DFT results

| crystal | space group | theory | result |
|---|---|---|---|
| InScFr2F6 | Fm-3m | r2SCAN | electron density of states mass 2.6 m_e; effective density of conduction states at 300 K 1.1e+20 per cm³; distance to the next conduction band 0.39 eV; hole mass 1.8 m_e; hole density of states mass 4.0 m_e; effective density of valence states at 300 K 2e+20 per cm³ |
| SrMo(PO4)2 | P-1 | r2SCAN+U | electron density of states mass 23 m_e; effective density of conduction states at 300 K 2.8e+21 per cm³; distance to the next conduction band of its spin 1.13 eV; hole mass 38 m_e; hole density of states mass 18 m_e; effective density of valence states at 300 K 1.9e+21 per cm³ |
| RbNbV2O8 | Pnma | r2SCAN | electron density of states mass 6.9 m_e; effective density of conduction states at 300 K 4.5e+20 per cm³; distance to the next conduction band 0.00 eV; hole mass 11 m_e; hole density of states mass 16 m_e; effective density of valence states at 300 K 1.6e+21 per cm³ |
| PmTl3Sb2S6 | C2/m | r2SCAN+rVV10 | electron density of states mass 0.25 m_e; effective density of conduction states at 300 K 3.1e+18 per cm³; distance to the next conduction band 0.95 eV; hole mass 0.99 m_e; hole density of states mass 2.5 m_e; effective density of valence states at 300 K 1e+20 per cm³ |
| C12H8N2O4Se | C2/c | r2SCAN+rVV10 | electron density of states mass 7.4 m_e; effective density of conduction states at 300 K 5e+20 per cm³; distance to the next conduction band 0.00 eV; hole mass 2.4 m_e; hole density of states mass 2.5 m_e; effective density of valence states at 300 K 9.7e+19 per cm³ |
| potassium tetrachloroiodate (KICl4) | I4/mcm | r2SCAN+rVV10 | electron density of states mass 3.1 m_e; effective density of conduction states at 300 K 1.4e+20 per cm³; distance to the next conduction band 0.00 eV; hole mass 26 m_e; hole density of states mass 25 m_e; effective density of valence states at 300 K 3.2e+21 per cm³ |
| LiTl3Pa2Se6 | C2/m | r2SCAN+rVV10 | electron density of states mass 2.2 m_e; effective density of conduction states at 300 K 8.2e+19 per cm³; distance to the next conduction band of its spin 0.09 eV; hole density of states mass 17 m_e; effective density of valence states at 300 K 1.8e+21 per cm³; distance to the next valence band of its spin 0.05 eV |
| V2K4O5S2 | C2/m | r2SCAN | electron density of states mass 2.2 m_e; effective density of conduction states at 300 K 8.4e+19 per cm³; distance to the next conduction band 0.65 eV; hole mass 3.8 m_e; hole density of states mass 5.7 m_e; effective density of valence states at 300 K 3.4e+20 per cm³ |
| C14H10N2O4S | P-1 | r2SCAN+rVV10 | electron density of states mass 15 m_e; effective density of conduction states at 300 K 1.5e+21 per cm³; distance to the next conduction band 0.04 eV; hole mass 5.8 m_e; hole density of states mass 6.8 m_e; effective density of valence states at 300 K 4.4e+20 per cm³ |
| metanatrolite (Al2Na2Si3O10) | C2 | r2SCAN | electron density of states mass 0.48 m_e; effective density of conduction states at 300 K 8.2e+18 per cm³; distance to the next conduction band 2.23 eV; hole mass 34 m_e; hole density of states mass 17 m_e; effective density of valence states at 300 K 1.8e+21 per cm³ |
| n-decane (C10H22) | - | r2SCAN+rVV10 | electron density of states mass 3.5 m_e; effective density of conduction states at 300 K 1.6e+20 per cm³; distance to the next conduction band 0.15 eV; hole mass 4.2 m_e; hole density of states mass 10 m_e; effective density of valence states at 300 K 8.2e+20 per cm³ |
| LaCsSiS4 | P21/m | r2SCAN+rVV10 | electron density of states mass 2.3 m_e; effective density of conduction states at 300 K 8.8e+19 per cm³; distance to the next conduction band 0.26 eV; hole mass 1.1 m_e; hole density of states mass 4.1 m_e; effective density of valence states at 300 K 2e+20 per cm³ |
| HfNa2KCl8 | P2/m | r2SCAN+rVV10 | electron density of states mass 4.7 m_e; effective density of conduction states at 300 K 2.6e+20 per cm³; distance to the next conduction band of its spin 3.48 eV; hole mass 0.28 m_e; hole density of states mass 4.2 m_e; effective density of valence states at 300 K 2.2e+20 per cm³ |
| Al2Li2Te3Se | C2 | r2SCAN+rVV10 | electron density of states mass 0.38 m_e; effective density of conduction states at 300 K 5.8e+18 per cm³; distance to the next conduction band 0.56 eV; hole mass 0.83 m_e; hole density of states mass 1.5 m_e; effective density of valence states at 300 K 4.6e+19 per cm³ |
| W2Mn2LaSr3O12 | P1 | r2SCAN+U | electron density of states mass 4.9 m_e; effective density of conduction states at 300 K 2.7e+20 per cm³; distance to the next conduction band of its spin 0.03 eV; hole mass 8.6 m_e; hole density of states mass 10 m_e; effective density of valence states at 300 K 8.2e+20 per cm³ |
| Sb2SeSI2 | Pm | r2SCAN+rVV10 | electron density of states mass 0.74 m_e; effective density of conduction states at 300 K 1.6e+19 per cm³; distance to the next conduction band 0.41 eV; hole mass 0.76 m_e; hole density of states mass 1.1 m_e; effective density of valence states at 300 K 2.8e+19 per cm³ |